PBEsol ΔSCF on r²SCAN+rVV10 geometries predicts that a surface Rh atom (bonded to 9 Rh, and to Si of the adsorbate; 0.1 Å above the adsorbate-free surface's top heavy atom) beside reacted SiHCl3 (split into Cl2Si (on Rh), H (on Rh) and Cl (on Rh)) on bare (111)-oriented rhodium surface (coverage 1.01 per nm²) (remark: its lab check passed, but had no case like this; other products may be lower) has a Rh 3d5/2 binding energy (referenced to the Fermi level, calibrated to one measured line) of 306.91 eV and a binding energy offset of the rhodium 3d5/2 photoemission peak from the substrate's own peak of -0.31 eV.